First-principles data

* extra F atom at an interstitial site in an amorphous ZrO$_{2}$ stack between TiN(001) electrodes, O-enriched by 5.2 per nm², at interface 1, 2.4 Å away from the last atomic plane of the electrode, 8.6×10¹³ cm⁻²: GGA-PBEsol (remark: one site in one model; only metastable here; includes a wider rearrangement of the stack; another form of the defect shifts it differently; only its sign was checked against measurements) shift of the electron barrier (positive if the effective work function rises) 0.18 eV
* clean tantalum (110) surface, ordered monolayer of the sulfonic acid C6H6O3S (R-SO3H → RSO3* + ½ H2, R = phenyl), 5.21 × 10¹⁴ molecules/cm², 2 per cell: rev-vdW-DF2 (remark: this kind of calculation missed its lab check; such tilts were far too large; a packing with broken molecules is lower, so the layer may not last) mean tilt of the tails from the surface normal 12 degrees
* AlI adsorbed on Al/Cu-terminated θ-CuAl$_{2}$(101): detailed balance with unit sticking on optB88-vdW//rev-vdW-DF2 (remark: the same calculation in rev-vdW-DF2 missed its lab check on binding energies) log10 of the desorption rate constant in s⁻¹ (200 °C) -3.6, log10 of the desorption rate constant in s⁻¹ (300 °C) -0.2, log10 of the desorption rate constant in s⁻¹ (400 °C) 2.2
* ZnS(110) (B3 structure) with a partially dissociated H$_{2}$S layer (1:1 with surface Zn, one-third present as SH + H), band of the rock of SH2 bonded to Zn (mixed with the wag of SH2 bonded to Zn; the lower in wavenumber of 2 such; 2 modes per cell) at the reacting site before the step S-H* + HfCl4 → S-HfCl3* + HCl, 1.2 nm² per periodic cell: r2SCAN+rVV10 harmonic wavenumber (intensity-weighted mean) 595 cm-1, harmonic wavenumber with D in place of H 425 cm-1
* amorphous Ga2O3, O atom (of a hydroxyl; neighbours Ga at 1.87 Å (which has 4 O), Ga at 1.98 Å (5 O); H at 0.967 Å; 0.97 Å from the defect) at interstitial H (charge +1; as a hydroxyl; nearest metals Ga at 2.4 Å, Ga at 2.4 Å, Ga at 2.8 Å, Ga at 3.0 Å and Ga at 3.3 Å), 1 eV broadening, energy scale calibrated to ZnO's measured peak: r2SCAN with a full core hole (remark: such values missed their lab check; a learned potential made the glass) onset of the O K-edge absorption (where the cross-section reaches 0.25 Mb) 534.24 eV, centroid of the O K-edge absorption (over 528 to 548 eV) 539.83 eV, peak energy of the O K-edge absorption (1st of 3 peaks) 535.6 eV, peak energy of the O K-edge absorption (2nd of 3 peaks) 538.8 eV, peak energy of the O K-edge absorption (3rd of 3 peaks) 540.9 eV
* ordered Hf$_{0.5}$Zr$_{0.5}$O$_{2}$ [Pc], $\mathrm{Cr_{Hf}}$, polar orthorhombic phase, Hf and Zr in alternate (001) planes, charge +1, spin 1/2, about C1 symmetry, nucleus: Cr with 6 O at 1.61 to 2.13 Å, part of the defect and with the most spin: DD-PBE0 on HSE06 geometries (remark: may be spin-contaminated) net spin on the atom (in its Voronoi cell) 1.170 electrons
* F on O's site in a stack of monoclinic HfO$_{2}$(010) between TiN(001) electrodes with 3.7 more O per nm², interface 1, m-HfO$_{2}$ side, 7.4 Å from the electrode's surface plane, site bonded to 3 Hf, 9.4×10¹³ /cm²: LAK (remark: one site in one model; the charge is unsure) charge state at the electrode's Fermi level 1 e
* product complex of the gas-phase abstraction TaH3Cp2 + F → TaH2Cp2 + HF, 2S+1 = 2: PW6B95-D3(BJ)//ωB97X-D3(BJ) (remark: not checked against measurements; strong spin-orbit coupling is left out) enthalpy at 298 K relative to the separated reactants -333.3 kJ/mol
* one Br atom on isolated single-layer h-BN with a tetravacancy of one N and its three neighbours, functionalized with 6 H atoms, one on each rim atom: rev-vdW-DF2 on r2SCAN+rVV10 geometries (remark: barely checked against measurements) binding energy (at its deepest site, against the free atom, positive if bound) 0.80 eV, energy relative to ½ Br2 (at its deepest site) 0.44 eV, energy relative to an adatom on the pristine sheet (at its deepest site) -0.21 eV
* monoclinic HfO2 [P21/c], interstitial W, net spin 1 μB at charge +5 and 0 μB at charge +4: HSE06 (remark: the spin is unsure; an unsure charge correction) transition level above valence band (+5/+4) 1.86 eV, transition level below conduction band (+5/+4) 3.86 eV
* one Cl atom on free-standing monolayer 1H-MoS2 with one S vacancy in the upper face, where it lands from above: r2SCAN+rVV10 height above the sheet's mid-plane 1.77 Å, Bader charge of Cl -0.53 e, magnetic moment in the PAW sphere of Cl 0.07 μB, shortest distance from the guest Cl to the sheet's Mo 2.49 Å, largest displacement of an atom of the sheet 0.17 Å, net spin moment 1 μB
* titanium disilicide [Cmcm], $\mathrm{Mg_{Ti}}$: PBEsol on r2SCAN geometries (remark: not checked against measurements) solution energy (against bulk Mg and bulk Ti) 3.04 eV
* breaking of the Hf-O bond in a cluster model of HfO$_{2}$, Hf(OH)$_{3}$-OHf(OH)$_{3}$, on reaction with F⁻ in the aqueous phase, +6 explicit H₂O, c(etchant) = 1 mol/L, metal first coordinates the entering group, alternative to the most favorable path found: ωB97M-V/SMD//B3LYP-D4 (remark: this method missed its lab check; the metal has fewer neighbors than in many solids, so may react far more easily than its film; the metal may hold too few waters; ωB97M-V's barriers on metals are below measured ones; forms with a further bridge, which can be much lower, were left out) Gibbs energy barrier at 25 °C (largest rise from the reactants or any minimum reached first) 63.0 kJ/mol
* iridium (100) surface, bare before adsorption, with 10.2 × 10¹⁴ I atoms/cm² adsorbed, 1.18 nm² slab cell: r2SCAN+rVV10 (remark: a rebuilt layer, which a real surface needn't reach) mean Bader charge before the modification (lifted surface Ir bonded to 6 I of the added atoms) -0.06 e, mean Bader charge after the modification (lifted surface Ir bonded to 6 I of the added atoms) 0.15 e
* reaction Rh(acac)(CO)2* → Rh(acac)(CO)* + CO* on Rh(211) precovered with 1.7 acac per nm², 1.78 nm² cell, acac: acetylacetonate: RPBE//rev-vdW-DF2 activation barrier from the adsorbed reactant 1.35 eV
* clean 4H-SiC(11-20) surface, O atom (bonded to 3 Si of the surface) of adsorbed atomic O, 0.93 nm⁻² coverage: r2SCAN ΔSCF on r2SCAN+rVV10 geometries (remark: a bond of the surface opens) core-level O 1s binding energy (from the vacuum level of the adsorbate-free surface, calibrated to one measured line) 537.79 eV
* water-induced splitting of the Si–N linkage of Si(OH)$_{3}$-NHSiH$_{3}$ (a molecular model of silicon nitride) in aqueous media, neat H₂O, associative path, 2 added explicit H₂O: ωB97M-V/SMD//B3LYP-D4 (remark: this method missed its lab check; ωB97M-V's Si-N barriers are far below those from measured etch rates) Gibbs energy barrier at 25 °C (largest rise from the reactants or any minimum reached first) 93.5 kJ/mol, log10 of the Eyring rate per bond in s⁻¹ (25 °C, in pure water) -3.6
* (2×1) Si(100) with Br on every dimer atom, one each, etch step (*Si)2SiBr2 + Br2(g) → (*Si)SiBr3 + *SiBr (Br2 breaking the Si-Si back bond; once the site has reacted with 1 Br2), 1.18 nm² slab cell: rev-vdW-DF2//r2SCAN+rVV10 (remark: r2SCAN+rVV10 missed its lab check on barriers; a higher saddle may lie on the way; a ligand bridges two atoms, which the equation doesn't show; a lower path may exist; includes the strain of a crowded layer; one ligand starts as a bridge to another atom; other bonds change too; the saddle covers only a later part of the step; the saddle covers only part of the step) reverse barrier 2.12 eV
* first transition state for cleavage of the Si–Ge bond in the SiGe cluster model SiH$_{2}$(GeH$_{3}$)-GeH$_{3}$ by HF$_{2}$⁻ in aqueous solution, no further explicit waters, etchant at 1 mol/L, associative path; at this point: Si-F forms: B3LYP-D4/C-PCM Si-Ge distance (bond to the leaving group) 2.594 Å, magnitude of the imaginary frequency 151 cm-1, Si-F distance (forming bond) 1.772 Å, angle between the forming bond and the bond to the leaving group 178 degrees
* short-circuited TiN(111)/Hf$_{0.5}$Zr$_{0.5}$O$_{2}$(001)/TiN(111) capacitor with a polar Pca2_1 film and N-terminated electrodes, t = 8 cation layers, ordered alloy, B1 TiN strain-matched to the film, abrupt monodomain model, P = 0 for cubic fluorite, 1/2 excess H per outermost cation at the top interface, P pointing from bottom to top: TASK on r2SCAN+rVV10 geometries (remark: the same calculation in HSE06 missed its lab check; an electrode reconstructed) electron barrier (interface that the polarization points away from) 3.09 eV, electron barrier (interface that the polarization points toward) 4.39 eV, hole barrier (interface that the polarization points away from) 2.29 eV, hole barrier (interface that the polarization points toward) 0.98 eV
* GaN(10-10) passivated by one OH on each outermost Ga and one H on each outermost N, after replacing 6.1 OH per nm² by F, 0.99 nm² slab cell: r2SCAN+rVV10 mean Bader charge before the modification (surface Ga bonded to 1 F of the added atoms) 1.75 e, mean Bader charge after the modification (surface Ga bonded to 1 F of the added atoms) 1.80 e, mean length of the intact back bonds to N before the modification (surface Ga bonded to 1 F of the added atoms) 1.946 Å, mean length of the intact back bonds to N after the modification (surface Ga bonded to 1 F of the added atoms) 1.938 Å
* hydroxylated monoclinic ZrO2(-111), with 4.5 bridging OH per nm², C atom (bonded to 2 N, and to Zr of the surface) of intact adsorbed 1,3-dimethylimidazol-2-ylidene, coverage 0.75 per nm²: PBEsol ΔSCF on r2SCAN+rVV10 geometries (remark: not checked against measurements; a bond of the surface opens) core-level C 1s binding-energy shift (relative to C bonded to 2 N in gaseous IMe) 0.30 eV
* alpha-alumina [R-3c], $\mathrm{O_{i}}$–$\mathrm{La_{Al}}$, charge +1, spin 1/2, about C1 symmetry, nucleus: O with 1 O at 1.32 Å, 1 Al at 1.78 Å and 1 La at 2.56 Å, part of the defect and with the most spin: HSE06 principal ¹⁷O hyperfine value (smallest in size) 52.2 MHz, principal ¹⁷O hyperfine value (middle in size) 53.3 MHz, principal ¹⁷O hyperfine value (largest in size) -224 MHz, core-polarization part of the isotropic ¹⁷O hyperfine coupling 76.4 MHz
* vanadium nitride [P-6m2], vacancy-assisted iron migration, substitutional on the N site, paired with V_N: optB86b-vdW on r2SCAN geometries (remark: the same calculation in r2SCAN missed its lab check; an upper bound) activation energy of diffusion at a fixed vacancy concentration 1.86 eV
* gaseous Fe(C6H6)(C4H6), name: (benzene)(butadiene)iron: binary-encounter-Bethe (BEB) theory on Hartree-Fock orbitals with an ωB97M-V threshold (remark: not checked against measurements; its ionization threshold is unsure) total electron-impact ionization cross section at 8 eV 0.894 Å², total electron-impact ionization cross section at 10 eV 2.26 Å², total electron-impact ionization cross section at 12 eV 3.62 Å², total electron-impact ionization cross section at 15 eV 6.17 Å², total electron-impact ionization cross section at 20 eV 11.0 Å², total electron-impact ionization cross section at 30 eV 18.7 Å²
* α-cristobalite SiO$_{2}$(101) surface with 4.9 single silanol groups per nm², band of the C-C stretch of CH bonded to two C and Hf (the lower in wavenumber of 2 such; one mode per cell) at the reacting site after the step O-H* + Hf(MeCp)2Me(OMe) → O-Hf(MeCp)Me(OMe)* + MeCpH, 1.6 nm² per periodic cell: r2SCAN+rVV10 (remark: not checked against measurements; the product may have lower forms) infrared intensity (per cell, field normal to the surface) 0.0 km/mol
* CH$_{3}$C(C)CH$_{2}$* → CH$_{2}$C(C)CH$_{2}$* + H* over the clean Al-terminated D023-ZrAl$_{3}$(110) surface: optB88-vdW//rev-vdW-DF2 (remark: the same calculation in rev-vdW-DF2 missed its lab check) activation barrier from the adsorbed reactant 1.16 eV
* a shorted capacitor of wurtzite Al0.67Sc0.33N (0001) between Ti-ended TiN(111) electrodes, 8 cation planes thick, ordered alloy with zigzag chains of the rarer cation, rock-salt TiN strained to fit the film, abrupt single-domain model, with Pt in place of the metal of the electrode's first plane at its top interface, polarized away from the top interface: TASK on r2SCAN+rVV10 geometries (remark: the same calculation in HSE06 missed its lab check; the electrode is strained by up to 5.6%; an electrode reconstructed) electron barrier (interface that the polarization points away from) 2.13 eV, electron barrier (interface that the polarization points toward) 2.11 eV, hole barrier (interface that the polarization points away from) 1.84 eV, hole barrier (interface that the polarization points toward) 1.85 eV
* a-InGaZnO$_{4}$, reaction Zn-O + H2 → Zn-H + H-O of one molecule with one Zn-O bond, at one 1.99 Å bond picked for a low product, with the attacked Zn bonded to 4 O, and the leaving O to 1 Ga, 1 Zn and 1 In at angles of 100° and 116° to the bond: PBE0-D3(BJ) on r2SCAN+rVV10 geometries (remark: barely checked against measurements; a learned potential made the glass; other bonds change too; probably about 0.2 eV too low, to judge by coupled cluster on molecules; the search is unsure in glasses with a metal; reducing the cations instead may be far more favourable) activation barrier (from the molecule's lowest state beside the bond) 0.45 eV
* clean wz-ZnO(10-10) surface, surface O atom (bonded to 4 Zn; level with the adsorbate-free surface's top heavy atom) beside reacted ClF3 (split into ClF2 (on O and Zn) and F (on Zn)), 0.75 nm⁻² coverage: r2SCAN+rVV10 (remark: other products may be lower) shortest bond length O-Zn 1.92 Å, longest bond length O-Zn 2.24 Å
* beta-silicon nitride [P6$_{3}$/m], $\mathrm{Ge_{Si}}$–$\mathrm{C_{Si}}$, minimum-energy configuration at every charge state: r²SCAN (remark: the supercell may bias an open shell's anisotropy; not checked against measurements) lowest principal value of the elastic dipole (positive if it expands the crystal) (charge -1, Fermi level at the valence band top) -7.1 eV, middle principal value of the elastic dipole (positive if it expands the crystal) (charge -1, Fermi level at the valence band top) -3.4 eV, highest principal value of the elastic dipole (positive if it expands the crystal) (charge -1, Fermi level at the valence band top) 13.2 eV
* gaseous BCl2(StBu), name: (tert-butanethiolato)dichloroborane: binary-encounter-Bethe (BEB) theory on Hartree-Fock orbitals with an ωB97M-V threshold (remark: this method missed its lab check) peak total electron-impact ionization cross section 21.1 Å²